- Al1 Ba1 Ca1 Cu1 [R3m, rhombohedral], Zn_Al center, on 1 of 7 sublattice sites: PBEsol ΔE_sub 0.01 eV
- V3O7 [Pmmn]: r2SCAN+D3(BJ) lattice parameter a 5.371 Å, lattice constant b 10.54 Å, unit cell dimension c 4.286 Å
- Au1 P1 Sr1 (11-20) surface [P-6m2, hexagonal], film 6.4 angstroms in thickness: r2SCAN calculated minimum direct band gap 0.155 eV
- Co2 Ni2 Pd1 [I4/mmm, tetragonal]: EAM (force field) volume per atom 11.9 Å3/atom
- Sb2 Se2 Te1 [R3m, rhombohedral], Ni_Sb center (next to 3 Se and 3 Te), on 1 of 14 sublattice sites: DD-PBE0 (remark: doubtful) cell spin magnetic moment 3 μB
- Y2Pd2Al [P4/mbm], neutral H interstitial, 30-atom cell, from the pure elements: r2SCAN ΔEf -0.28 eV
- Sc2RuZn4 [P4/nmm], (100) surface, 10.0 Å film: HSE06 work function φ 3.99 eV
- LaTiAlGe2 [I-4m2], neutral Ti vacancy, 25-atom cell: HSEsol electronic density of states near the Fermi level (within about 0.4 eV) 0.469 states/eV per atom
- Y2Te3 [Fddd], (001) surface, 19.3 Å film: HSE06 calculated bandgap energy 1.45 eV
- SrLaAgIn [F-43m], (110) surface, 11.0 Å film: vdW-DF (remark: doubtful: it includes the strain energy of another functional's geometry) surface energy σ 0.74 J m-2
- NaAuS [P63/mmc], neutral S vacancy, 24-atom cell: PBEsol (remark: doubtful) cell spin magnetic moment 0.005 μB
- Zr5CN4 [Immm], neutral B interstitial, 30-atom cell, from the pure elements: r2SCAN+SOC (remark: doubtful: it includes the strain energy of another functional's geometry) ΔEf 4.09 eV